Computed values

When BiInTe (space group Pnma) is calculated with the study of doping limits (r2SCAN+rVV10, against HSE06's band edges), the CBM energy minus n-type Fermi-level pinning energy is -0.22 eV, the p-type pinning energy relative to the VBM is -0.16 eV and the larger of the doping-limit offsets EC − E_lim(n) and E_lim(p) − EV is -0.16 eV.